DFT results

crystal	space group	functional	theoretical band gap [eV]
Ca2GeSnZn2	P-6m2	HSE06	0.00